DFT results

TlCuSe4 (Pna2_1) by DD-r²SCANH with spin-orbit coupling -> DD-r²SCANH Eg(min. direct) − Eg(fundamental) 0.01 eV
CdSc2O4 (Pnma) by DD-r²SCANH with spin-orbit coupling -> DD-r²SCANH Eg(min. direct) − Eg(fundamental) 0.00 eV
GaSbSe3 (R3m) by DD-r²SCANH with spin-orbit coupling -> DD-r²SCANH Eg(min. direct) − Eg(fundamental) 0.14 eV
GaSiAsSe (R3m) by DD-r²SCANH with spin-orbit coupling -> DD-r²SCANH Eg(min. direct) − Eg(fundamental) 0.64 eV